Simulation summary

Q: What does r²SCAN give for Cd$_{\mathrm{In}}$ (site 2 of 4) in In$_{4}$N$_{3}$P (space group P3m1) (1 in 16) (remark: doubtful)?
A: The energy of substitution is 0.92 eV.

Q: What does HSE give for Sc$_{\mathrm{Zn}}$ in zinc-blende ZnS (space group F-43m) (1 in 27) (remark: doubtful: it includes the strain energy of another functional's geometry)?
A: The energy of substitution is -0.34 eV.